- CuAu₃Ba₂As₄ [C222], Sb dopant on an As site (Sb(As)) (site 3 of 3), 1-in-12 replacement: HSE06 D(E) averaged from about 0.4 eV below to about 0.4 eV above EF 0.304 states/eV per atom
- SbGaS₂Te [Cc], (010) face, slab thickness = 13.9 Å: PBEsol γ_surf 0.14 J/m^2